First-principles data

According to HSE06, the vacancy next to lithium in an interstitial position in elemental silicon (charge +1, spin 1, about Cs symmetry, nucleus: Si with 4 Si at 2.36 to 2.38 Å, 6.86 Å from the atom with the most spin) has an integrated spin magnetization in the atom's Voronoi volume of 0.035 electrons, a PAW-sphere s spin population of the atom of 0.002 electrons, a Np↑ − Np↓ in the atom's PAW sphere of 0.014 electrons and a d-projected spin magnetization within the atom's PAW sphere of 0.001 electrons.